{"compound": "Ru(0001) (clean) vs. a-SiO2 (4.1 OH nm⁻²)", "system": "initial uptake of bis(2,4-dimethylpentadienyl)ruthenium after the inhibitor bis(dimethylamino)dimethylsilane (100 Pa; a full layer wherever it stays), precursor pressure of 10 Pa", "method": "transition-state theory on r²SCAN+rVV10 (no better than guessing on published processes)", "remark": "this method missed its lab check on sticking probabilities; first steps on ideal surfaces, not a film's selectivity; one patch of a glass that a learned potential made; the slab has a lower form; this approach missed its lab check on selectivity; uptake on Ru(0001) may be too high; uptake on SiO2 is rough", "log10 uptake rate on Ru(0001) minus log10 uptake rate on SiO2 at 150 °C": -2.7, "log10 uptake rate on Ru(0001) minus log10 uptake rate on SiO2 at 250 °C": -2.7, "log10 uptake rate on Ru(0001) minus log10 uptake rate on SiO2 at 350 °C": -2.5}